missing O atom near the interface of amorphous Y$_{2}$O$_{3}$ with amorphous SiO$_{2}$, 4.3 Å from interface 1 in a-Y$_{2}$O$_{3}$, coordinated by 3 Y / HSE06 (remark: one site in one model; this method missed its lab check) / isotropic 89Y hyperfine parameter at the most spin-polarized atom in charge state +1 -78.6 MHz